Simulation summary

crystal; symmetry; method; mean density of states in a window of roughly ±0.2 eV centred on EF [states/eV per atom]; spin polarization near the Fermi level [%]; maximum atom-resolved spin moment [Bohr magnetons]
OsF6; R-3; r²SCAN+D3(BJ); 0.880; 100; 1.088